PBEsol ΔSCF on r²SCAN geometries gives Cl on O's site next to F on O's site in monoclinic ZrO2 in P21/c (charge +2, on the O site with 3 Zr at 2.05 to 2.16 Å, atom: Cl with 5 Zr at 2.44 to 3.29 Å, 8 O at 2.64 to 3.03 Å and 1 F at 2.71 Å, part of the defect) (remark: such values missed their lab check, which had only other elements) a Cl 2p core-level shift with respect to Cl_O in the +1 charge state of 0.18 eV.